Calculated properties

We ran HSE on wurtzite-type AlN with indium on 8.33% of the cation sites, filling adjoining basal planes sequentially (single-domain configuration, supercell of Al<sub>44</sub>In<sub>4</sub>N<sub>48</sub>, σ<sub>ij</sub> = 0 for all components) (remark: not checked against measurements) and found that its piezoelectric coefficient e<sub>33</sub> is 1.43 C m⁻², its piezoelectric coefficient e<sub>31</sub> is -0.59 C m⁻², its piezoelectric coefficient e<sub>15</sub> is -0.35 C m⁻² and its substrate-clamped piezoelectric coefficient (e<sub>31</sub>,f) is -1.00 C m⁻².

When vacancy-compensated Zn-doped wurtzite GaN (Zn on 18.8% of cation sites, vacancies on 6.25% of N sites) (zero stress, single Ga<sub>39</sub>Zn<sub>9</sub>N<sub>45</sub> SQS, monodomain state) is calculated with r²SCAN (remark: not checked against measurements), the piezoelectric coefficient e<sub>33</sub> is 0.79 C m⁻², the piezoelectric coefficient e<sub>31</sub> is -0.43 C m⁻², the piezoelectric coefficient e<sub>15</sub> is -0.27 C m⁻² and the substrate-clamped piezoelectric coefficient (e<sub>31</sub>,f) is -0.65 C m⁻².

We ran DFT-LDA on polar orthorhombic (Pca21) Hf0.5Zr0.5O2 with Y on 6.25% of the cation sites and compensating vacancies on 1.56% of the O sites ((001) film at +2% biaxial strain, one quasi-random Hf15Zr15Y2O63 cell, single domain, axis 1 the long one and 3 along the polarization as counted from fluorite) (remark: not checked against measurements) and found that its piezoelectric coefficient e<sub>33</sub> is -2.01 C m⁻², its piezoelectric coefficient e<sub>31</sub> is -1.89 C m⁻², its piezoelectric coefficient e<sub>32</sub> is -1.63 C m⁻², its piezoelectric coefficient e<sub>15</sub> is -0.37 C m⁻² and its piezoelectric coefficient e<sub>24</sub> is 0.56 C m⁻².

We ran DFT-LDA on polar Pca2₁ ZrO<sub>2</sub> containing Mg on 3.12% of cation sites together with compensating O-site vacancies on 1.56% of O sites (coherently strained (111) film, 0% biaxial, disorder represented by one Zr<sub>31</sub>MgO<sub>63</sub> quasirandom cell, single ferroelectric domain, 1-axis long, 3-axis parallel to the fluorite-referenced polarization) (remark: not checked against measurements) and found that its piezoelectric coefficient e<sub>33</sub> is -1.63 C m⁻², its piezoelectric coefficient e<sub>31</sub> is -1.00 C m⁻², its piezoelectric coefficient e<sub>32</sub> is -1.65 C m⁻², its piezoelectric coefficient e<sub>15</sub> is -0.16 C m⁻² and its piezoelectric coefficient e<sub>24</sub> is 0.77 C m⁻².

When polar Pca2₁ HfO<sub>2</sub> containing Sr on 3.12% of cation sites together with compensating O-site vacancies on 1.56% of O sites (cell and ions relaxed to zero stress, single Hf<sub>31</sub>SrO<sub>63</sub> SQS cell, single-domain state, 1 along the long axis, 3 along P measured from the fluorite phase) is calculated with r²SCAN+rVV10 (remark: not checked against measurements), the piezoelectric coefficient e<sub>33</sub> is -1.39 C m⁻², the piezoelectric coefficient e<sub>31</sub> is -1.47 C m⁻², the piezoelectric coefficient e<sub>32</sub> is -1.54 C m⁻², the piezoelectric coefficient e<sub>15</sub> is -0.24 C m⁻² and the piezoelectric coefficient e<sub>24</sub> is 0.55 C m⁻².

When wurtzite GaN doped with 50% Sc on the cation sites ((0001) film, -3% epitaxial strain, one Ga<sub>24</sub>Sc<sub>24</sub>N<sub>48</sub> SQS supercell, single-domain state) is calculated with r²SCAN+rVV10 (remark: not checked against measurements), the piezoelectric coefficient e<sub>33</sub> is 1.37 C m⁻², the piezoelectric coefficient e<sub>31</sub> is -0.66 C m⁻², the piezoelectric coefficient e<sub>15</sub> is -0.37 C m⁻² and the substrate-clamped piezoelectric coefficient (e<sub>31</sub>,f) is -1.47 C m⁻².

When polar Pca2₁ HfO<sub>2</sub> containing La on 6.25% of cation sites together with compensating O-site vacancies on 1.56% of O sites (coherently strained (111) film, +1% biaxial, disorder represented by one Hf<sub>30</sub>La<sub>2</sub>O<sub>63</sub> quasirandom cell, single ferroelectric domain, 1-axis long, 3-axis parallel to the fluorite-referenced polarization) is calculated with r²SCAN+rVV10 (remark: not checked against measurements), the piezoelectric coefficient e<sub>33</sub> is -1.38 C m⁻², the piezoelectric coefficient e<sub>31</sub> is -2.05 C m⁻², the piezoelectric coefficient e<sub>32</sub> is -1.63 C m⁻², the piezoelectric coefficient e<sub>15</sub> is -0.36 C m⁻² and the piezoelectric coefficient e<sub>24</sub> is 0.57 C m⁻².

We ran r²SCAN on wurtzite GaN ((0001) film at -1% biaxial strain, single domain) (remark: not checked against measurements) and found that its piezoelectric coefficient e<sub>33</sub> is 0.62 C m⁻², its piezoelectric coefficient e<sub>31</sub> is -0.51 C m⁻², its piezoelectric coefficient e<sub>15</sub> is -0.34 C m⁻² and its substrate-clamped piezoelectric coefficient (e<sub>31</sub>,f) is -0.66 C m⁻².

When polar Pca2₁ HfO<sub>2</sub> containing Mg on 3.12% of cation sites together with compensating O-site vacancies on 1.56% of O sites (coherently strained (111) film, +1% biaxial, disorder represented by one Hf<sub>31</sub>MgO<sub>63</sub> quasirandom cell, single ferroelectric domain, 1-axis long, 3-axis parallel to the fluorite-referenced polarization) is calculated with DFT-LDA (remark: not checked against measurements), the piezoelectric coefficient e<sub>33</sub> is -1.23 C m⁻², the piezoelectric coefficient e<sub>31</sub> is -1.33 C m⁻², the piezoelectric coefficient e<sub>32</sub> is -1.33 C m⁻², the piezoelectric coefficient e<sub>15</sub> is -0.20 C m⁻² and the piezoelectric coefficient e<sub>24</sub> is 0.70 C m⁻².

When AlN (wurtzite), Mg content 8.33% and Zr content 8.33% of cation sites ((0001) film, +2% epitaxial strain, one Al<sub>40</sub>Mg<sub>4</sub>Zr<sub>4</sub>N<sub>48</sub> SQS supercell, single-domain state) is calculated with GGA-PBEsol (remark: not checked against measurements), the piezoelectric coefficient e<sub>33</sub> is 2.60 C m⁻², the piezoelectric coefficient e<sub>31</sub> is -0.61 C m⁻², the piezoelectric coefficient e<sub>15</sub> is -0.21 C m⁻² and the substrate-clamped piezoelectric coefficient (e<sub>31</sub>,f) is -1.94 C m⁻².

When the wurtzite polymorph of AlN ((0001) film, equibiaxial in-plane strain +2%, uniformly polarized single domain) is calculated with GGA-PBEsol (remark: not checked against measurements), the piezoelectric coefficient e<sub>33</sub> is 2.00 C m⁻², the piezoelectric coefficient e<sub>31</sub> is -0.54 C m⁻², the piezoelectric coefficient e<sub>15</sub> is -0.21 C m⁻² and the substrate-clamped piezoelectric coefficient (e<sub>31</sub>,f) is -1.25 C m⁻².

When polar Pca2₁ HfO<sub>2</sub> containing In on 6.25% of cation sites together with compensating O-site vacancies on 1.56% of O sites (coherently strained (111) film, 0% biaxial, disorder represented by one Hf<sub>30</sub>In<sub>2</sub>O<sub>63</sub> quasirandom cell, single ferroelectric domain, 1-axis long, 3-axis parallel to the fluorite-referenced polarization) is calculated with r²SCAN (remark: not checked against measurements), the piezoelectric coefficient e<sub>33</sub> is -1.13 C m⁻², the piezoelectric coefficient e<sub>31</sub> is -1.68 C m⁻², the piezoelectric coefficient e<sub>32</sub> is -1.25 C m⁻², the piezoelectric coefficient e<sub>15</sub> is -0.21 C m⁻² and the piezoelectric coefficient e<sub>24</sub> is 0.58 C m⁻².

When AlN (wurtzite), Mg content 16.7% and Si content 16.7% of cation sites ((0001) film, +1% epitaxial strain, one Al<sub>32</sub>Mg<sub>8</sub>Si<sub>8</sub>N<sub>48</sub> SQS supercell, single-domain state) is calculated with DFT-LDA (remark: not checked against measurements), the piezoelectric coefficient e<sub>33</sub> is 1.79 C m⁻², the piezoelectric coefficient e<sub>31</sub> is -0.58 C m⁻², the piezoelectric coefficient e<sub>15</sub> is -0.29 C m⁻² and the substrate-clamped piezoelectric coefficient (e<sub>31</sub>,f) is -1.22 C m⁻².

We ran HSE on N-substituted o-Hf<sub>0.5</sub>Zr<sub>0.5</sub>O<sub>2</sub> (Pca2₁, polar) with N on 9.38% of anion sites and compensating vacancies on 4.69% of O sites (cell and ions relaxed to zero stress, single Hf<sub>16</sub>Zr<sub>16</sub>O<sub>55</sub>N<sub>6</sub> SQS cell, single-domain state, 1 along the long axis, 3 along P measured from the fluorite phase) (remark: not checked against measurements; the polar phase is strongly distorted; a more distorted form of the stress-free polar phase is lower) and found that its piezoelectric coefficient e<sub>33</sub> is -0.65 C m⁻², its piezoelectric coefficient e<sub>31</sub> is -0.58 C m⁻², its piezoelectric coefficient e<sub>32</sub> is -0.89 C m⁻², its piezoelectric coefficient e<sub>15</sub> is -0.03 C m⁻² and its piezoelectric coefficient e<sub>24</sub> is 0.54 C m⁻².

When wurtzite GaN doped with 16.7% Sc on the cation sites ((0001) film, 0% epitaxial strain, one Ga<sub>40</sub>Sc<sub>8</sub>N<sub>48</sub> SQS supercell, single-domain state) is calculated with r²SCAN (remark: not checked against measurements), the piezoelectric coefficient e<sub>33</sub> is 1.13 C m⁻², the piezoelectric coefficient e<sub>31</sub> is -0.46 C m⁻², the piezoelectric coefficient e<sub>15</sub> is -0.26 C m⁻² and the substrate-clamped piezoelectric coefficient (e<sub>31</sub>,f) is -0.87 C m⁻².

When polar Pca2₁ Hf<sub>0.5</sub>Zr<sub>0.5</sub>O<sub>2</sub> containing Mg on 3.12% of cation sites together with compensating O-site vacancies on 1.56% of O sites (coherently strained (001) film, +2% biaxial, disorder represented by one Zr<sub>16</sub>Hf<sub>15</sub>MgO<sub>63</sub> quasirandom cell, single ferroelectric domain, 1-axis long, 3-axis parallel to the fluorite-referenced polarization) is calculated with r²SCAN+rVV10 (remark: not checked against measurements), the piezoelectric coefficient e<sub>33</sub> is -1.98 C m⁻², the piezoelectric coefficient e<sub>31</sub> is -2.77 C m⁻², the piezoelectric coefficient e<sub>32</sub> is -1.90 C m⁻², the piezoelectric coefficient e<sub>15</sub> is -0.51 C m⁻² and the piezoelectric coefficient e<sub>24</sub> is 0.49 C m⁻².

When polar Pca2₁ HfO<sub>2</sub> containing Er on 12.5% of cation sites together with compensating O-site vacancies on 3.12% of O sites (cell and ions relaxed to zero stress, single Hf<sub>28</sub>Er<sub>4</sub>O<sub>62</sub> SQS cell, single-domain state, 1 along the long axis, 3 along P measured from the fluorite phase) is calculated with r²SCAN+rVV10 (remark: not checked against measurements), the piezoelectric coefficient e<sub>33</sub> is -0.70 C m⁻², the piezoelectric coefficient e<sub>31</sub> is -0.07 C m⁻², the piezoelectric coefficient e<sub>32</sub> is -1.06 C m⁻², the piezoelectric coefficient e<sub>15</sub> is 0.25 C m⁻² and the piezoelectric coefficient e<sub>24</sub> is 0.66 C m⁻².

We ran GGA-PBEsol on orthorhombic Pca2_1 HfO<sub>2</sub> with Y and Si on 6.25% and 3.12% of the cation sites and compensating V_O on 1.56% of the O sites (cell and ions relaxed to zero stress, single Hf<sub>29</sub>Y<sub>2</sub>SiO<sub>63</sub> SQS cell, single-domain state, 1 along the long axis, 3 along P measured from the fluorite phase) (remark: not checked against measurements) and found that its piezoelectric coefficient e<sub>33</sub> is -0.83 C m⁻², its piezoelectric coefficient e<sub>31</sub> is -0.92 C m⁻², its piezoelectric coefficient e<sub>32</sub> is -0.97 C m⁻², its piezoelectric coefficient e<sub>15</sub> is -0.01 C m⁻² and its piezoelectric coefficient e<sub>24</sub> is 0.68 C m⁻².

We ran r²SCAN+rVV10 on N-substituted o-HfO<sub>2</sub> (Pca2₁, polar) with N on 6.25% of anion sites and compensating vacancies on 3.12% of O sites (fully relaxed Hf<sub>32</sub>O<sub>58</sub>N<sub>4</sub> supercell, single-domain, x_1 along the long axis and x_3 along P, with P referenced to fluorite) (remark: not checked against measurements) and found that its piezoelectric coefficient e<sub>33</sub> is -0.41 C m⁻², its piezoelectric coefficient e<sub>31</sub> is -0.42 C m⁻², its piezoelectric coefficient e<sub>32</sub> is -0.94 C m⁻², its piezoelectric coefficient e<sub>15</sub> is -0.06 C m⁻² and its piezoelectric coefficient e<sub>24</sub> is 0.94 C m⁻².

We ran DFT-LDA on polar o-phase (Pca21) ZrO<sub>2</sub> containing uncompensated O vacancies at a site concentration of 6.25% (fully relaxed Zr<sub>32</sub>O<sub>60</sub> supercell, single-domain, x_1 along the long axis and x_3 along P, with P referenced to fluorite) (remark: not checked against measurements) and found that its piezoelectric coefficient e<sub>33</sub> is -2.65 C m⁻², its piezoelectric coefficient e<sub>31</sub> is -1.01 C m⁻², its piezoelectric coefficient e<sub>32</sub> is -1.60 C m⁻², its piezoelectric coefficient e<sub>15</sub> is -0.16 C m⁻² and its piezoelectric coefficient e<sub>24</sub> is 0.71 C m⁻².

When orthorhombic Pca2_1 Hf<sub>0.5</sub>Zr<sub>0.5</sub>O<sub>2</sub> with Gd and Ce on 6.25% and 3.12% of the cation sites and compensating V_O on 1.56% of the O sites (cell and ions relaxed to zero stress, single Zr<sub>15</sub>Hf<sub>14</sub>Gd<sub>2</sub>CeO<sub>63</sub> SQS cell, single-domain state, 1 along the long axis, 3 along P measured from the fluorite phase) is calculated with DFT-LDA (remark: not checked against measurements), the piezoelectric coefficient e<sub>33</sub> is -1.50 C m⁻², the piezoelectric coefficient e<sub>31</sub> is -0.70 C m⁻², the piezoelectric coefficient e<sub>32</sub> is -1.50 C m⁻², the piezoelectric coefficient e<sub>15</sub> is -0.03 C m⁻² and the piezoelectric coefficient e<sub>24</sub> is 0.75 C m⁻².

When vacancy-compensated Mg-doped wurtzite AlN (Mg on 12.5% of cation sites, vacancies on 4.17% of N sites) (zero stress, single Al<sub>42</sub>Mg<sub>6</sub>N<sub>46</sub> SQS, monodomain state) is calculated with r²SCAN+rVV10 (remark: not checked against measurements), the piezoelectric coefficient e<sub>33</sub> is 1.72 C m⁻², the piezoelectric coefficient e<sub>31</sub> is -0.60 C m⁻², the piezoelectric coefficient e<sub>15</sub> is -0.35 C m⁻² and the substrate-clamped piezoelectric coefficient (e<sub>31</sub>,f) is -1.20 C m⁻².

When polar Pca2₁ ZrO<sub>2</sub> containing Sr on 6.25% of cation sites together with compensating O-site vacancies on 3.12% of O sites (coherently strained (001) film, -2% biaxial, disorder represented by one Zr<sub>30</sub>Sr<sub>2</sub>O<sub>62</sub> quasirandom cell, single ferroelectric domain, 1-axis long, 3-axis parallel to the fluorite-referenced polarization) is calculated with DFT-LDA (remark: not checked against measurements; functionals disagree widely), the piezoelectric coefficient e<sub>33</sub> is -1.44 C m⁻².

We ran r²SCAN+rVV10 on Mg/Hf co-substituted wurtzite-type AlN with cation fractions x_Mg = 12.5% and x_Hf = 12.5% and the dopants fully segregated to every second cation plane normal to [0001] (single-domain configuration, supercell of Al<sub>36</sub>Mg<sub>6</sub>Hf<sub>6</sub>N<sub>48</sub>, σ<sub>ij</sub> = 0 for all components) (remark: not checked against measurements) and found that its piezoelectric coefficient e<sub>33</sub> is 1.76 C m⁻², its piezoelectric coefficient e<sub>31</sub> is -0.60 C m⁻², its piezoelectric coefficient e<sub>15</sub> is -0.35 C m⁻² and its substrate-clamped piezoelectric coefficient (e<sub>31</sub>,f) is -1.32 C m⁻².

When polar o-phase (Pca21) Hf<sub>0.5</sub>Zr<sub>0.5</sub>O<sub>2</sub> containing uncompensated O vacancies at a site concentration of 1.56% (coherently strained (111) film, -2% biaxial, disorder represented by one Hf<sub>16</sub>Zr<sub>16</sub>O<sub>63</sub> quasirandom cell, single ferroelectric domain, 1-axis long, 3-axis parallel to the fluorite-referenced polarization) is calculated with r²SCAN+rVV10 (remark: not checked against measurements), the piezoelectric coefficient e<sub>33</sub> is -2.18 C m⁻², the piezoelectric coefficient e<sub>31</sub> is -1.23 C m⁻², the piezoelectric coefficient e<sub>32</sub> is -1.76 C m⁻², the piezoelectric coefficient e<sub>15</sub> is -0.16 C m⁻² and the piezoelectric coefficient e<sub>24</sub> is 0.71 C m⁻².

We ran DFT-LDA on AlN (wurtzite), Ca content 16.7% and Zr content 16.7% of cation sites ((0001) film, +1% epitaxial strain, one Al<sub>32</sub>Ca<sub>8</sub>Zr<sub>8</sub>N<sub>48</sub> SQS supercell, single-domain state) (remark: not checked against measurements) and found that its piezoelectric coefficient e<sub>33</sub> is 2.34 C m⁻², its piezoelectric coefficient e<sub>31</sub> is -0.71 C m⁻², its piezoelectric coefficient e<sub>15</sub> is -0.28 C m⁻² and its substrate-clamped piezoelectric coefficient (e<sub>31</sub>,f) is -2.19 C m⁻².

We ran HSE on vacancy-compensated Na-doped wurtzite Zn<sub>0.67</sub>Mg<sub>0.33</sub>O (Na on 4.17% of cation sites, vacancies on 2.08% of O sites) (zero stress, single Zn<sub>30</sub>Mg<sub>16</sub>Na<sub>2</sub>O<sub>47</sub> SQS, monodomain state) (remark: not checked against measurements) and found that its piezoelectric coefficient e<sub>33</sub> is 1.38 C m⁻², its piezoelectric coefficient e<sub>31</sub> is -0.53 C m⁻², its piezoelectric coefficient e<sub>15</sub> is -0.40 C m⁻² and its substrate-clamped piezoelectric coefficient (e<sub>31</sub>,f) is -1.26 C m⁻².

We ran GGA-PBEsol on GaN (wurtzite), Li content 8.33% and Nb content 8.33% of cation sites (zero stress, single Ga<sub>40</sub>Li<sub>4</sub>Nb<sub>4</sub>N<sub>48</sub> SQS, monodomain state) (remark: not checked against measurements) and found that its piezoelectric coefficient e<sub>33</sub> is 0.82 C m⁻², its piezoelectric coefficient e<sub>31</sub> is -0.46 C m⁻², its piezoelectric coefficient e<sub>15</sub> is -0.22 C m⁻² and its substrate-clamped piezoelectric coefficient (e<sub>31</sub>,f) is -0.73 C m⁻².

When wurtzite Zn0.67Mg0.33O with Be on 8.33% of the cation sites (stress-free, one quasi-random Zn28Mg16Be4O48 cell, single domain) is calculated with r²SCAN+rVV10 (remark: not checked against measurements), the piezoelectric coefficient e<sub>33</sub> is 1.48 C m⁻², the piezoelectric coefficient e<sub>31</sub> is -0.64 C m⁻², the piezoelectric coefficient e<sub>15</sub> is -0.45 C m⁻² and the substrate-clamped piezoelectric coefficient (e<sub>31</sub>,f) is -1.44 C m⁻².

When wurtzite GaN doped with 16.7% Lu on the cation sites ((0001) film, -1% epitaxial strain, one Ga<sub>40</sub>Lu<sub>8</sub>N<sub>48</sub> SQS supercell, single-domain state) is calculated with DFT-LDA (remark: not checked against measurements), the piezoelectric coefficient e<sub>33</sub> is 1.04 C m⁻², the piezoelectric coefficient e<sub>31</sub> is -0.57 C m⁻², the piezoelectric coefficient e<sub>15</sub> is -0.37 C m⁻² and the substrate-clamped piezoelectric coefficient (e<sub>31</sub>,f) is -0.98 C m⁻².

When vacancy-compensated Be-doped wurtzite AlN (Be on 6.25% of cation sites, vacancies on 2.08% of N sites) (zero stress, single Al<sub>45</sub>Be<sub>3</sub>N<sub>47</sub> SQS, monodomain state) is calculated with GGA-PBEsol (remark: not checked against measurements), the piezoelectric coefficient e<sub>33</sub> is 1.61 C m⁻², the piezoelectric coefficient e<sub>31</sub> is -0.58 C m⁻², the piezoelectric coefficient e<sub>15</sub> is -0.31 C m⁻² and the substrate-clamped piezoelectric coefficient (e<sub>31</sub>,f) is -1.09 C m⁻².

We ran DFT-LDA on Sc,F-codoped polar orthorhombic Hf<sub>0.5</sub>Zr<sub>0.5</sub>O<sub>2</sub> (Pca2₁) with Sc on 6.25% of cation sites and F on 3.12% of anion sites (cell and ions relaxed to zero stress, single Hf<sub>15</sub>Zr<sub>15</sub>Sc<sub>2</sub>O<sub>62</sub>F<sub>2</sub> SQS cell, single-domain state, 1 along the long axis, 3 along P measured from the fluorite phase) (remark: not checked against measurements) and found that its piezoelectric coefficient e<sub>33</sub> is -1.49 C m⁻², its piezoelectric coefficient e<sub>31</sub> is -1.20 C m⁻², its piezoelectric coefficient e<sub>32</sub> is -1.47 C m⁻², its piezoelectric coefficient e<sub>15</sub> is -0.19 C m⁻² and its piezoelectric coefficient e<sub>24</sub> is 0.67 C m⁻².